Computed values

Formula & Space group & Theory & Remark & Result \\
\hline
TiNiAl2 & No. 156 & EAM (force field) & - & elastic stiffness constant C44 22.34 GPa; Poisson's ratio (Hill) 0.338 \\
In2GaP3 & No. 119 & PET-MAD-S 1.6 (machine-learned potential) & - & elastic stiffness constant C44 49.71 GPa; Poisson's ratio (Hill) 0.271; theoretical Vickers hardness (Hv, empirical model) 5.624 GPa; longitudinal sound velocity vl (polycrystalline) 5.095 km s⁻¹; vt (polycrystal) 2.857 km s⁻¹; Debye temperature from elastic constants 329.1 K \\
CsAu3PCl & No. 156 & PET-MAD-S 1.6+D3(BJ) (machine-learned potential) & doubtful: it relaxed to a cell whose proportions differ from the given one's by over 8% & elastic stiffness constant C44 11.18 GPa \\
Pt2LiIn & No. 123 & MACE-MPA-0 (machine-learned potential) & - & elastic stiffness constant C44 60.59 GPa; Poisson's ratio (Hill) 0.310; longitudinal sound velocity vl (polycrystalline) 3.852 km s⁻¹; vt (polycrystal) 2.021 km s⁻¹; Debye temperature from elastic constants 267.2 K \\
Sn4Si & No. 166 & r2SCAN meta-GGA & - & elastic stiffness constant C44 26.70 GPa; Poisson's ratio (Hill) 0.257; theoretical Vickers hardness (Hv, empirical model) 4.271 GPa; longitudinal sound velocity vl (polycrystalline) 4.071 km s⁻¹; vt (polycrystal) 2.330 km s⁻¹; Debye temperature from elastic constants 242.6 K \\
In2AlSb3 & No. 156 & vdW-DF2 & - & elastic stiffness constant C44 15.45 GPa; Poisson's ratio (Hill) 0.258; theoretical Vickers hardness (Hv, empirical model) 2.634 GPa; longitudinal sound velocity vl (polycrystalline) 3.435 km s⁻¹; vt (polycrystal) 1.962 km s⁻¹; Debye temperature from elastic constants 193.1 K \\
Y4As2S3 & No. 187 & DFT (PBEsol) & - & elastic stiffness constant C44 29.22 GPa; Poisson's ratio (Hill) 0.300; longitudinal sound velocity vl (polycrystalline) 4.986 km s⁻¹; vt (polycrystal) 2.664 km s⁻¹; Debye temperature from elastic constants 304.9 K \\
Y2Sc5AlN8 & P4/mmm & PET-MAD-S 1.6 (machine-learned potential) & - & elastic stiffness constant C44 145.1 GPa; Poisson's ratio (Hill) 0.185; longitudinal sound velocity vl (polycrystalline) 8.892 km s⁻¹; vt (polycrystal) 5.526 km s⁻¹; Debye temperature from elastic constants 794.3 K \\